a lone Ag adatom at a square-microfaceted A step on Pd(111) was studied in r2SCAN+rVV10 (remark: this method missed its lab check on barriers; the slab's magnetism may be an artefact), where its hopping activation energy on the upper side of the step, on the terrace equals 0.091 eV, its diffusion barrier for hopping along the lower step edge equals 0.295 eV, its barrier for adatom descent by rolling over the step edge, from the upper-edge site equals 0.482 eV, its Ehrlich–Schwoebel barrier for hopping (step-descent saddle energy minus terrace saddle energy) equals 0.439 eV, its downhill exchange barrier at the step, from the upper edge equals 0.627 eV and its Ehrlich–Schwoebel barrier for exchange (step-descent saddle energy minus terrace saddle energy) equals 0.584 eV.
an isolated Pt atom adsorbed at the B-type ledge of Rh(111) (triangular microfacet geometry) was studied in PBEsol (remark: the same calculation in r2SCAN+rVV10 missed its lab check on barriers), where its hopping activation energy on the upper side of the step, on the terrace equals 0.215 eV, its diffusion barrier for hopping along the lower step edge equals 0.837 eV, its barrier for adatom descent by rolling over the step edge, from the upper-edge site equals 0.557 eV, its Ehrlich–Schwoebel barrier for hopping (step-descent saddle energy minus terrace saddle energy) equals 0.339 eV, its downhill exchange barrier at the step, from the upper edge equals 0.455 eV and its Ehrlich–Schwoebel barrier for exchange (step-descent saddle energy minus terrace saddle energy) equals 0.237 eV.
a single Cu adatom at an A step (with a square microfacet) of Ag(111) was studied in PBEsol (remark: the same calculation in r2SCAN+rVV10 missed its lab check on barriers), where its hopping activation energy on the upper side of the step, on the terrace equals 0.090 eV, its diffusion barrier for hopping along the lower step edge equals 0.432 eV, its barrier for adatom descent by rolling over the step edge, from the upper-edge site equals 0.535 eV, its Ehrlich–Schwoebel barrier for hopping (step-descent saddle energy minus terrace saddle energy) equals 0.440 eV, its downhill exchange barrier at the step, from the upper edge equals 0.307 eV and its Ehrlich–Schwoebel barrier for exchange (step-descent saddle energy minus terrace saddle energy) equals 0.211 eV.